DFT results

Task: estimate the PBE result for sodium hydroxide (NaOH) in Pbcm, #57.
Answer: energy relative to the Cmcm structure 7.51 meV/atom

Task: estimate the rVV10 result for alpha-tin selenide.
Answer: energy relative to the Cmcm structure -10.09 meV/atom

Task: estimate the LDA result for gold dioxide (AuO2) in P42/mnm, #136 (remark: doubtful: it includes the strain energy of another functional's geometry).
Answer: energy relative to the Cmcm structure -149.0 meV/atom

Q: What does MACE-MPA-0 (machine-learned potential) give for strontium zirconate (SrZrO3) in Imma, #74?
A: The energy relative to the Cmcm structure is -3.04 meV/atom.

Task: estimate the PET-OMAD-S (machine-learned potential) result for copper(II) selenide (CuSe) in P4/nmm, #129 (remark: doubtful: it includes the strain energy of another functional's geometry).
Answer: energy relative to the Cmcm structure 23.51 meV/atom

Q: What does rev-vdW-DF2 give for wurtzite mercury sulfide?
A: The energy relative to the Cmcm structure is -178.8 meV/atom.

Q: What does PBEsol give for molybdenum trioxide-II (remark: doubtful: it includes the strain energy of another functional's geometry)?
A: The energy relative to the Cmcm structure is -21.65 meV/atom.

Q: What does PBE give for SrHfO3 in Pnma (remark: doubtful: it includes the strain energy of another functional's geometry)?
A: The energy relative to the Cmcm structure is -4.07 meV/atom.